{"formula": "NaFeAs", "sg": "P4/nmm", "case": "(100) surface, thickness t = 7.9 Å", "xc": "SevenNet-l3i5 (machine-learned potential)", "γ_surf [J m⁻²]": 0.56}
{"formula": "ScCd3", "sg": "P6_3/mmc", "case": "(0001) surface, thickness t = 7.2 Å", "xc": "r²SCAN", "γ_surf [J m⁻²]": 0.89}